PBEsol run on NaLi2Au3C6 (space group No. 155) finished: low-frequency dielectric constant = 8.1